DFT results

1. PbSnFeLiO6 (space group No. 146): SCAN (remark: doubtful: it includes the strain energy of another functional's geometry) excess enthalpy over a mechanical mixture of R3 LiFePb2O6 and R3 LiFeSn2O6 18.68 meV per atom